Computed values

r2SCAN+SOC run on intermetallic TaRh2Ga(110) surface (space group P4/mmm), 6.1 Å thin film finished: density of states within about 0.2 eV of the Fermi energy = 0.615 states/eV per atom
DFT (PBEsol) run on intermetallic Ti3W2Zn(110) surface (space group P4/mmm), 4.5 Å thin film finished: density of states within about 0.2 eV of the Fermi energy = 1.417 states/eV per atom
HSE06 hybrid DFT run on V7W2Mo2 (space group C2/m), (100) surface, 16.2 Å film finished: density of states within about 0.2 eV of the Fermi energy = 0.737 states/eV per atom
rev-vdW-DF2 run on zirconium molybdenum telluride (ZrMoTe4) (space group Cm) finished: density of states within about 0.2 eV of the Fermi energy = 0.641 states/eV per atom
r2SCAN meta-GGA run on intermetallic Fe2CoNi2(10-11) surface (space group R-3m), 8.5 Å thin film (remark: doubtful: the cells may differ in a second way, such as a distortion that only some of them made, so their differences needn't come from the stated change) finished: density of states within about 0.2 eV of the Fermi energy = 0.729 states/eV per atom
WC run on Cu3In (space group P63/mmc) finished: density of states within about 0.2 eV of the Fermi energy = 0.324 states/eV per atom
HSE06 hybrid DFT run on intermetallic Ti4MoIr5(101) surface (space group P4/mmm), 8.5 Å thin film finished: density of states within about 0.2 eV of the Fermi energy = 0.459 states/eV per atom
DFT (PBEsol) run on palladium telluride (Pd8Te), (110) thin film, thickness ≈ 12 Å, Cu substituted for the outermost Pd finished: density of states within about 0.2 eV of the Fermi energy = 0.513 states/eV per atom